Q: What does DFT-LDA give for TeP2O6Cl2 (P-3) (remark: doubtful: it includes the strain energy of another functional's geometry)?
A: The formation energy is -1.8 eV/atom.

Task: estimate the rVV10+U result for NpO5Se (No. 11).
Answer: net magnetic moment 0.1 μB/atom

Q: What does SevenNet-l3i5 (machine-learned potential) give for BaSrSnO4 (Cmc21)?
A: The highest zone-centre vibration of the computed cell is 675.2 cm⁻¹ and the energy of mixing from Sr2SnO4 and Ba2SnO4 in the Cmce structure is 18.38 meV/atom.

Task: estimate the HISS result for HgI2Cl (P1).
Answer: calculated widest gap near the Fermi level 3.140 eV and calculated gap between filled and empty levels 3.140 eV

Q: What does HSE06 hybrid DFT give for the (101) surface plane of GeMg2Se4 (No. 121) (15.7 Å thick film)?
A: The surface energy is 0.3 J/m2.

Q: What does r2SCAN meta-GGA give for Fe2CoPt3 (P2/m)?
A: The lattice constant a is 4.617 Å, the lattice constant b is 2.711 Å, the lattice constant c is 6.596 Å, the density is 15.21 g/cm³, the mean distance to the nearest neighbour is 2.659 Å and the β of the conventional cell is 92.03 °.

Q: What does DD-r²SCANH give for the point defect Ce_Lu (site 2 of 2) in X1-lutetium oxyorthosilicate (substitution level 1/8)?
A: The calculated gap between filled and empty levels is 5.398 eV, the net spin moment of the cell is 1 μB and the largest spin moment on one atom is 0.935 μB.

Q: What does r2SCAN meta-GGA give for the (110) surface plane of CuFeHf2 (No. 225) (4.5 Å thick film)?
A: The mean distance to the nearest neighbour is 2.544 Å, the distance between the film's outermost nuclei is 2.273 Å and the shortest distance between two atoms is 2.511 Å.

Task: estimate the r²SCAN+SOC result for the (100) surface of MoSi2-type Au2Al (I4/mmm) (11.7 Å film).
Answer: surface energy 1.3 J/m2

Q: What does GGA-PBEsol give for the point defect Al_Hg (site 1 of 3) in Br2Hg5O4 (No. 72) (substitution level 1/20) (remark: doubtful: two programs disagree under PBEsol)?
A: The substitution energy is -5.3 eV.

Q: What does r2SCAN meta-GGA give for Tl4SSe (C2/m)?
A: The lattice constant a is 14.20 Å, the lattice constant b is 4.323 Å, the lattice constant c is 7.486 Å, the density is 7.891 g/cm³, the mean distance to the nearest neighbour is 2.957 Å and the β of the conventional cell is 121.8 °.

Q: What does r2SCAN meta-GGA give for PdRhTi4 (No. 123)?
A: The lattice constant a is 3.064 Å, the lattice constant c is 9.953 Å, the density is 7.124 g/cm³, the mean distance to the nearest neighbour is 2.706 Å and the shortest distance between two atoms is 2.683 Å.